First-principles data

Task: estimate the PBEsol result for AlSc₃O₆ in No. 146.
Answer: shear modulus (VRH average) 92.70 GPa, polycrystalline Young's modulus (Hill) 239.6 GPa, elastic stiffness coefficient c11 347.1 GPa, elastic stiffness coefficient c12 164.6 GPa and elastic stiffness coefficient c13 116.6 GPa

Q: What does PBEsol give for Sn₃Si₅ in No. 160 (at the lattice parameters of Ge₃Si₅)?
A: The density of states within about 0.2 eV of the Fermi energy is 0.110 states/eV per atom.

Task: estimate the optB88-vdW result for NiPdPtSi₆ in No. 44.
Answer: density of states within about 0.2 eV of the Fermi energy 0.301 states/eV per atom

Task: estimate the PBEsol result for TiThB₄ in No. 65 (at the lattice parameters of ThVB₄).
Answer: lowest optical phonon frequency at Γ (imaginary shown as negative) 136.6 cm^-1

Q: What does vdW-DF-C09 give for BiAgSe₂ in No. 156?
A: The calculated min. direct gap is 1.065 eV.

Task: estimate the MEAM (force field) result for 9R Li in R-3m.
Answer: elastic stiffness coefficient c44 4.25 GPa, VRH Poisson's ratio 0.323, longitudinal wave velocity of the polycrystalline aggregate 6.182 km/s, transverse elastic wave velocity in the polycrystal 3.160 km/s and Debye temperature from elastic constants 380.5 K
Measurements on Li (bcc, Im-3m) find a Poisson's ratio of 0.36 (298 K) and a Debye temperature of 335 K (calorimetric, low-temperature limit). Measurements on Li (phase not stated) find a longitudinal speed of sound of 6030 m/s (83 K). Measurements on Li (β (bcc, A2), Im-3m) find a transverse speed of sound of 2820 m/s.

Task: estimate the GFN1-xTB (tight binding) result for HfCSi4N8 in Pm (remark: doubtful).
Answer: electron effective mass 4.88 m_e

Q: What does optB88-vdW give for VPtTe4 in C2/m?
A: The net magnetic moment μ is 0.24 μ_B/atom.

Q: What does CHGNet 0.3.0 (machine-learned potential) give for LiMg in P-6m2 (-0.75% biaxial strain in the (10-10) plane)?
A: The strain energy is 0.272 meV/atom and the half-trace of the in-plane stress tensor (compression negative) is -0.291 GPa.

Q: What does PBE give for MoNbV₂O₈ in No. 65?
A: The volume per atom is 10.9 Å3/atom.

Q: What does MACE-MPA-0 (machine-learned potential) give for ScInGa2O6 in R3 (R3 order with 46% unlike pairs)?
A: The formation energy is -2.29 eV atom⁻¹.

Task: estimate the PBEsol+D3(BJ) result for PbSn₆Si₃ in No. 8 (uniaxial strain ε = -4.5% along [100]).
Answer: density of states within about 0.2 eV of the Fermi energy 0.061 states/eV per atom

Task: estimate the PBEsol result for HfTiO₄ in No. 216 ((001) in-plane biaxial strain of -0.5%).
Answer: volume per atom 26.7 Å3/atom

Task: estimate the LDA result for TaGeSi in No. 99.
Answer: calculated Eg 0.00 eV
Measurements on TaGeSi (phase not stated) find a band gap of 0 eV (metallic, no gap).

Task: estimate the PBEsol result for Cd5Se2Te3 in I-4m2 (+2.4% shear strain between [110] and [001]).
Answer: calculated min. direct gap 0.409 eV

Task: estimate the PBEsol result for Co₆TiGe₆ in No. 191 (-3.6% equibiaxial strain in (11-20), other strain components zero).
Answer: mean nearest-neighbour distance 2.340 Å, d_min(Ti–first shell) 2.466 Å and d_max from Ti to its first coordination shell 3.086 Å